Calculated properties

Q: What does DD-r2SCAN give for Co_{Hf} in baddeleyite-type hafnia (total spin moment of 5 μB in the 0 charge state and 4 μB in the -1 charge state) (remark: the same atoms are lower as another defect; the host also self-traps holes; such values missed their lab check)?
A: The vertical absorption energy for exciting a valence band electron to the defect at charge 0 is 2.72 eV.

Task: estimate the DD-r2SCAN result for Br_{O} in α-quartz silicon dioxide [P3_221] (total spin moment of 0 μB in the +1 charge state and 1 μB in the 0 charge state) (remark: such values missed their lab check).
Answer: vertical defect-to-conduction-band transition energy, initial charge 0 6.78 eV and vertical emission energy for radiative hole capture at charge state 0 3.80 eV

Task: estimate the r²SCAN result for Mn on Ga's site in InGaZnO4 [P2/m] (with its cations ordered, net spin 4 μB at charge 0 and 5 μB at charge -1) (remark: one charge would lose its carrier to a band; such energies were too low in their lab check).
Answer: vertical defect-to-conduction-band transition energy, initial charge -1 0.70 eV and vertical emission energy for radiative hole capture at charge state -1 1.09 eV

Q: What does HSE06 give for v_{Si} in β-silicon nitride [P6_3/m] (total spin moment of 0 μB in the -2 charge state and 1 μB in the -3 charge state) (remark: a lower electronic state was found; such energies were too low in their lab check)?
A: The vertical defect-to-conduction-band transition energy, initial charge -3 is 5.04 eV and the vertical emission energy for radiative hole capture at charge state -3 is 0.73 eV.

Task: estimate the HISS result for v_{O} in c-indium(III) oxide (total spin moment of 0 μB in the +2 charge state and 1 μB in the +1 charge state) (remark: such values missed their lab check).
Answer: vertical defect-to-conduction-band transition energy, initial charge +1 1.12 eV

Task: estimate the r²SCAN result for Te_{O} in monoclinic zirconium dioxide [P2_1/c] (4-fold Zr-coordinated O site, mean distance 2.21 Å, total magnetic moment 0 μB for q = +6 and 1 μB for q = +5) (remark: it has rearranged away from the named sites; one charge is never the lowest (negative U); an unsure charge correction; the host also self-traps holes; such energies were too low in their lab check).
Answer: vertical absorption energy for exciting a valence band electron to the defect at charge +6 2.95 eV